Simulation summary

DFT-LDA gives Ga2AlTe3 (C2/m, monoclinic) an electron effective mass of 0.21 m_0.

GGA-PBEsol gives ZrVRu2 (P4/mmm, tetragonal) (using the ZrTaRu2 cell parameters) a mean distance to the closest neighbouring atom of 2.703 angstrom and a ⟨d⟩ from the V site to its 8 NNs of 2.637 angstrom.